Computed values

| formula | space group | system | theory | remark | C<sub>Q</sub>(¹⁴N) [MHz] | N↑ − N↓ in the atom's Voronoi cell [electrons] |
|---|---|---|---|---|---|---|
| AlN | - | pair made of substitutional Ga on the Al site and an Al-site vacancy, charge -1, spin 1, about C1 symmetry, nucleus: N with 3 Al at 1.87 to 1.89 Å, with the most spin | r2SCAN on HSE06 geometries | - | 5.03 | 0.760 |
| BN | F-43m | vacancy of B next to interstitial H, charge -1, spin 1/2, about Cs symmetry, nucleus: N with 3 B at 1.52 to 1.53 Å, with the most spin | r2SCAN on HSE06 geometries | - | 1.98 | 0.571 |
| β-Si<sub>3</sub>N<sub>4</sub> | - | pair made of substitutional Ge on the Si site and substitutional Ge on the Si site, charge -1, spin 1/2, about C1 symmetry, nucleus: N with 2 Si at 1.65 to 1.68 Å and 1 Ge at 1.91 Å, 1.91 Å from the atom with the most spin | r2SCAN on HSE06 geometries | this charge is never the stable one | -1.81 | 0.164 |
| GaN | - | substitutional Re on the Ga site, charge +3, spin 1/2, about Cs symmetry, nucleus: N with 1 Re at 1.87 Å and 3 Ga at 2.05 to 2.11 Å, 1.87 Å from the atom with the most spin, mean of 2 alike | r2SCAN on HSE06 geometries | - | -0.68 | 0.050 |